First-principles data

formula & space group & system & functional & remark & mean electron effective mass [electron masses] & experiment \\
\hline
tin bismuth sulfide SnBi4S7 & Cm & - & DFT-LDA & - & 0.27 & - \\
silver copper chloride Ag4CuCl5 & R3m & +1.6% equibiaxial strain in (0001) & r2SCAN meta-GGA & - & 0.30 & - \\
Ag3AsSe3 & R3c & -0.75% equibiaxial strain in (0001) & r2SCAN meta-GGA & - & 0.37 & - \\
C10H4N2S2 & P2_1/c & (010) biaxial strain, ε∥ = +3%, ε⊥ = 0 & r2SCAN+D3(BJ) & - & 2.77 & - \\
β-quartz silica & - & - & GLLB-SC & - & 0.57 & SiO2 (amorphous): electron mass = 0.5 m_e (film, tunnelling effective mass, thermally grown thin oxide, Fowler-Nordheim tunnelling) \\
Na2CdGeSe3Te & Cm & - & SOGGA & - & 0.15 & - \\
barium lead oxide Ba3PbO4 & Cmmm & - & MGGAC & doubtful & 0.68 & - \\
C6H8N2O2Se & P2_1/c & - & HSE06+D3(BJ) & doubtful & 1.43 & - \\